DFT results

When orthorhombic gallium aluminum telluride (GaAlTe3) in Cmc21 is calculated with MACE-MPA-0+D3(BJ) (machine-learned potential), the bulk modulus is 34 GPa. We ran PET-MAD-S 1.6 (machine-learned potential) on cubic magnesium aluminum niobium oxide (Mg4AlNbO8) in F-43m and found that its bulk modulus is 157 GPa.